First-principles data

Task: estimate the r2SCAN with a full core hole result for an O atom (neighbours Zn at 1.87 Å (which has 4 O), Ga at 1.90 Å (5 O), In at 2.12 Å (6 O)) in amorphous InGaZnO4 (cooled at 3 K/ps) (defect-free, quenched sample 3, 1 eV broadening, energy scale calibrated to ZnO's measured peak) (remark: not checked against measurements; a learned potential made the glass).
Answer: oxygen K-edge photoabsorption cross section at peak 1 of 3 1.07 Mb, O K-edge absorption cross section at the 2nd of 3 peaks 0.74 Mb and maximum cross-section of the 3rd of 3 peaks in the O K-edge absorption spectrum 0.51 Mb